wurtzite CdSe (P63mc) / LDA / lowest optical phonon at the zone centre (negative if imaginary): 31.55 cm⁻¹
CaS3 (Pmm2) / PET-OMat-S (machine-learned potential) / lowest optical phonon at the zone centre (negative if imaginary): -57.73 cm⁻¹